Computed values

Formula & Space group & System & Functional & Remark & Result \\
\hline
Ga$_{4}$AlAs$_{2}$Bi$_{3}$ & Imm2 & - & DFT (r2SCAN) & metallic, and in good metals electrons carry most of the heat; the lattice part leaves out scattering by electrons, so may be too high & minimum optical phonon frequency ω$_{min}$ at the Γ point (imaginary modes negative) 35.85 1/cm; isotropic average of the lattice thermal conductivity tensor at 300 K 9.995 W/mK; mean κ$_{lat}$ of the monoisotopic crystal at T = 300 K 10.06 W/mK \\
lanthanum iridium gallium antimonide (La$_{2}$IrGaSb) & P4/mmm & - & DFT (PBEsol) & - & DOS near E$_{F}$ (about ±0.2 eV) 0.505 states/eV per atom; Hill shear modulus 26.50 GPa; Young's modulus (Voigt–Reuss–Hill average) 70.95 GPa; stiffness matrix element C11 113.4 GPa; stiffness matrix element C12 62.05 GPa; stiffness matrix element C13 25.88 GPa \\
RhPd3 & I4/mmm & on the lattice of RhCu3 & optB88-vdW & - & DOS near E$_{F}$ (about ±0.2 eV) 1.649 states/eV per atom; ⟨v$_{F}$⟩ 2.965 10⁵ m/s \\
Ca$_{6}$Pd$_{2}$SbAu$_{3}$ & Immm & - & hybrid DFT (HSE06) & - & calculated energy gap 0.00 eV \\
AgBiOTe & P4/nmm & +2.25% shear strain between [001] and [110] & DFT (r2SCAN) & - & mean NN distance 2.611 angstrom; min. Ag–1NN distance 2.870 angstrom; largest Ag–ligand distance in the first coordination shell 2.920 angstrom \\
lanthanum zinc silicide (LaZnSi) & P4/nmm & - & HISS & - & stiffness matrix element C33 103.3 GPa; stiffness matrix element C44 34.67 GPa; ν (Hill average) 0.318; longitudinal sound speed in the polycrystalline material 3.922 km s⁻¹; transverse wave speed c$_{T}$ in a polycrystalline solid 2.027 km s⁻¹; Debye temperature Θ$_{D}$ from the average sound velocity 237.1 K \\
RbH2SI & Pmma & - & DFT (r2SCAN) & - & heat of formation -0.83 eV atom⁻¹ \\
ordered In$_{0.5}$Al$_{0.25}$Ga$_{0.25}$P$_{0.75}$As$_{0.25}$ & Cm & (010) plane strained biaxially by -1% & DFT (PBEsol) & doubtful & average high-frequency dielectric constant 10.80; mean long-wavelength refractive index 3.287 \\
ordered K$_{1.5}$Na$_{0.5}$Mo$_{0.5}$W$_{0.5}$O$_{4}$ & P3m1 & - & MACE-MPA-0 (machine-learned potential) & - & minimum optical phonon frequency ω$_{min}$ at the Γ point (imaginary modes negative) -30.06 1/cm \\
SrBePH & P3m1 & - & hybrid DFT (HSE06) & - & calculated energy gap 2.08 eV \\
intermetallic AuCd$_{2}$Ga & R3m & - & PET-OMAD-S (machine-learned potential) & - & heat of formation -0.02 eV atom⁻¹ \\
rubidium zinc chloride (Rb$_{2}$ZnCl$_{4}$) & I4/mmm & - & hybrid DFT (HSE06) & - & calculated smallest direct gap 5.057 eV \\
BaHgAsH & P4/nmm & - & optB88-vdW & - & DOS near E$_{F}$ (about ±0.2 eV) 0.134 states/eV per atom \\
intermetallic TaAu$_{3}$Zn$_{2}$ & P4/mmm & - & DFT (PBEsol) & - & calculated energy gap 0.00 eV \\
MgSc2Pd3 & P4/mmm & at 2.5 GPa & DFT (r2SCAN) & without LO-TO splitting & highest optical phonon frequency at Γ 292 1/cm \\
TiTa$_{3}$C$_{2}$P$_{2}$ & P3m1 & using the TiV$_{3}$C$_{2}$P$_{2}$ cell parameters & DFT (r2SCAN) & - & calculated energy gap 0.00 eV \\
ordered In$_{0.5}$Al$_{0.5}$Se & C2/c & - & PET-OMAD-S (machine-learned potential) & - & heat of formation -0.65 eV atom⁻¹ \\
scandium nickel aluminum silicide (Sc$_{3}$NiAl$_{3}$Si$_{2}$) & P-62m & - & rSCAN & - & DOS near E$_{F}$ (about ±0.2 eV) 0.414 states/eV per atom \\
calcium chloride (CaCl$_{4}$) & P-1 & - & DFT (PBEsol) & - & calculated smallest direct gap 2.542 eV \\
Bi$_{3}$AsS$_{3}$Te$_{3}$ & Pm & - & rVV10 & doubtful: the gap is so narrow that the bands may be inverted & conduction-band effective mass 0.27 m_e \\
intermetallic Lu$_{2}$AuZn & Pm & - & DFT (PBEsol) & - & heat of formation -0.58 eV atom⁻¹ \\
intermetallic Nb$_{2}$Ni & I4/mcm & - & MS-PBEl & - & average volume per atom 15.4 Å³/atom \\
SiSSe & C2/m & - & SevenNet-0+D3(BJ) (machine-learned potential) & - & average volume per atom 25.2 Å³/atom \\
NaAlSnTe$_{3}$Se & P1 & - & DFT (PBEsol) & - & average volume per atom 34.0 Å³/atom \\
YGaGe2 & P4/mmm & - & MS-B86bl & - & heat of formation -0.51 eV atom⁻¹ \\
lead zinc tin antimonide (PbZnSn$_{2}$Sb$_{4}$) & I-4 & under an applied pressure of 4.5 GPa & hybrid DFT (HSE06) & - & DOS near E$_{F}$ (about ±0.2 eV) 0.342 states/eV per atom \\
intermetallic Y$_{2}$ZnGa & Amm2 & - & DFT (PBEsol) & - & average volume per atom 22.7 Å³/atom \\
ordered Mg$_{0.5}$Hg$_{0.25}$Zn$_{0.25}$Te & Pmm2 & (100) plane strained biaxially by -0.8% & hybrid DFT (HSE06) & - & calculated smallest direct gap 1.864 eV \\
ordered BaAs$_{0.5}$P$_{3.5}$ & P1 & - & DFT (PBEsol) & - & Debye temperature Θ$_{D}$ from the average sound velocity 200.1 K \\
Ru5PtAl6 & C2/m & - & SG4 & - & average volume per atom 13.3 Å³/atom \\
lutetium dysprosium oxide (LuDyO$_{4}$) & Cm & - & DFT (r2SCAN) & - & magnetization M 0.83 μ_B/atom \\
intermetallic Hf$_{3}$Ru$_{6}$In$_{2}$Ga & Immm & - & DFT (PBEsol) & - & longitudinal sound speed in the polycrystalline material 5.039 km s⁻¹; transverse wave speed c$_{T}$ in a polycrystalline solid 2.597 km s⁻¹; Debye temperature Θ$_{D}$ from the average sound velocity 344.8 K \\